crystal	symmetry	case	theory	remark	E_form [eV]
tetragonal ordered Ge0.8Si0.2	I41/amd	V_Ge (q = 0) center (next to 4 Ge), 50-atom cell, Si-rich	r2SCAN+rVV10	doubtful	3.03
tetragonal NbVAl2	P4/mmm	Vac_Al (q = 0) center, 32-atom cell, from the pure elements	HSE	doubtful: it includes the strain energy of another functional's geometry	3.05
monoclinic ordered In0.375Ga0.25Al0.375P	Pm	P_i (q = 0) center, 32-atom cell, from the pure elements	r²SCAN	-	3.13
rock-salt SnAs	Fm-3m	neutral Sn vacancy, 32-atom cell, Sn-rich	PET-OMat-S (machine-learned potential)	-	1.24
rhombohedral ZnIrF6	R-3	Ir_Zn (q = 0) center, 32-atom cell, from the pure elements	SOGGA	doubtful: it includes the strain energy of another functional's geometry	4.01
orthorhombic FePtPd2Ni4	Pmmm	Fe_Ni (q = 0) center (next to 4 Ni, 4 Pd and 4 Pt), 32-atom cell, from the pure elements	r²SCAN	doubtful: it includes the strain energy of another functional's geometry	-0.36
tetragonal ordered Mg0.5Zn0.5S	P-4m2	V_Zn (q = 0) center, under +1.5% of biaxial strain in the (001) plane, 32-atom cell, from the pure elements	LDA	doubtful	4.55
monoclinic Mg6ZnGa	C2/m	Mg_Zn (q = 0) center, 32-atom cell, from the pure elements	PET-OMat-S (machine-learned potential)	-	0.12
Zr2Ti3NbN6	Pm	neutral Zr-on-Ti antisite (site 3 of 3), 24-atom cell, from the pure elements	r²SCAN	-	0.24
NiCuAl4	P-3m1	neutral Cu vacancy, 24-atom cell, from the pure elements	r2SCAN-L	doubtful: it includes the strain energy of another functional's geometry	0.89
orthorhombic ordered In0.5Al0.5P0.75As0.25	Fmm2	In_i (q = 0) center, 32-atom cell, from the pure elements	GGA-PBEsol	-	3.90
BaHfAs2	P63/mmc	neutral Ba vacancy, 32-atom cell, from the pure elements	GGA-PBEsol	-	3.50
monoclinic Ga6AlBAs8	Pm	H_i (q = 0) center, 32-atom cell, from the pure elements	MACE-MPA-0+D3(BJ) (machine-learned potential)	-	-0.15
Y4Ir7Ge6	Im-3m	neutral Ir vacancy (4-fold site), 34-atom cell, from the pure elements	HSE	doubtful: it includes the strain energy of another functional's geometry	1.94
Bi3SbSTe5	Cm	neutral Cu interstitial, 30-atom cell, from the pure elements	SevenNet-l3i5+D3(BJ) (machine-learned potential)	-	0.49
Ag3VSe4	P-43m	neutral V-on-Ag antisite, 32-atom cell, from the pure elements	r²SCAN	-	-1.09
monoclinic Au6In2Sn	C2/m	V_In (q = 0) center, 27-atom cell, from the pure elements	r²SCAN	doubtful: it includes the strain energy of another functional's geometry	0.66
tetragonal HfAuIn	I4/mmm	In_Hf (q = 0) center, 30-atom cell, from the pure elements	SG4	doubtful: it includes the strain energy of another functional's geometry	0.96
NbMoSe4	-	V_Se (q = 0) center (next to 2 Mo and 1 Nb) in a sheet, 36-atom cell, from the pure elements	r2SCAN+D3(BJ)-ATM	-	2.63
orthorhombic Zr2Sn	Pnma	Sn_Zr (q = 0) center (site 2 of 2), 24-atom cell, Zr-rich	WC	doubtful: it includes the strain energy of another functional's geometry	2.07
Cd5HgSSe5	R3	neutral H interstitial, 24-atom cell, from the pure elements	r²SCAN	-	1.59
MgCd5Te6	P2	neutral Mg-on-Cd antisite (site 1 of 3), 24-atom cell, from the pure elements	r²SCAN	-	-0.99
tetragonal La2Pd5Ge2	P4/mmm	Pd_Ge (q = 0) center, 36-atom cell, from the pure elements	r²SCAN	-	0.27
Sr3In7Ga4	P-1	neutral In vacancy (4-fold site), 28-atom cell, from the pure elements	MS1	doubtful: it includes the strain energy of another functional's geometry	0.69